At the HSE06 hybrid DFT level, Sn2SiSe3S (space group Cm) (Cm order with 39% unlike pairs) (remark: doubtful: it relaxed to a cell whose proportions differ from the given one's by over 8%) shows an enthalpy of formation of -0.43 eV/atom.
At the DFT (PBEsol) level, NbCuNi (space group Pma2) shows a V/N of 12.9 Å^3/atom.
According to PET-OMat-S (machine-learned potential), Co2AlCu (space group P4mm) has an incompressibility of 156 GPa.
According to r2SCAN meta-GGA, Sr2TiPtO6 (space group I4/m) has a unit cell dimension a of 5.539 Å, a c of 7.934 Å, a mass density of 7.014 g/cm3 and a mean NN distance of 2.087 Å.